Computed values

Q: What does optB88-vdW give for a neutral Se vacancy in TaSnS2Se2 (P-3m1) (24-atom cell)?
A: The electronic density of states near the Fermi level (within about 0.4 eV) is 0.262 states/eV per atom.